Computed values

Si4CSn2Ge (P1) | DFT-r2SCAN | computed band gap 0.00 eV
BiNb2SbTi2 (#107), using the Hf2Ti2BiSb cell parameters | DFT (LDA) | computed band gap 0.00 eV